DFT results

crystal & space group & system & functional & remark & CBM effective mass [m_e] \\
\hline
tetragonal LuNaSSe & #109 & +1.5% uniaxial strain along [110], other dimensions held & PBE+rVV10L & - & 0.38 \\
orthorhombic InGaAlAs$_{3}$ & #25 & +1.5% uniaxial strain along [001], other dimensions held & DFT-PBEsol & - & 0.03 \\
rhombohedral AgCu$_{7}$O$_{4}$ & #166 & - & PBE+D3(BJ) & - & 1.10 \\
rhombohedral Ag$_{3}$PS$_{3}$ & #161 & - & DFT-PBE & - & 0.48 \\
monoclinic AgGaSSe & #5 & C2 order & DFT (r2SCAN) & - & 0.12 \\
monoclinic ordered InSe$_{0.75}$S$_{0.25}$ & #8 & -3% biaxial strain in the (100) plane & PBE+D3(BJ) & - & 0.12 \\
rhombohedral ordered In$_{0.4}$Al$_{0.6}$N & #160 & +1% biaxial strain in the (0001) plane & DFT (LDA) & - & 0.17 \\
monoclinic GeSi$_{11}$ & #5 & +1.5% shear strain between [100] and [010] & DFT-PBEsol & doubtful & 0.38 \\
monoclinic Cs$_{2}$FeGaS$_{4}$ & #5 & +3% biaxial strain in the (001) plane & DFT (LDA) & - & 3.33 \\
monoclinic Ba$_{2}$LaNbO$_{6}$ & #12 & - & DFT-PBEsol & - & 0.79 \\
CsCl-type TlI & Pm-3m & - & DFT (LDA) & - & 0.25 \\
Ag2GaAlO4 & C2/m & - & mBJ & - & 0.38 \\
LaBiAl2O6 & P42/mcm & - & DFT-PBEsol & - & 0.46 \\
cadmium iodide & - & 2D sheet, -1% biaxial strain in its plane & WC & - & 0.47 \\
cubic BST50 & #225 & -1% uniaxial strain along [110] & DFT-PBE & - & 0.59 \\
bütschliite K$_{2}$CaC$_{2}$O$_{6}$ & - & - & mBJ & - & 1.26 \\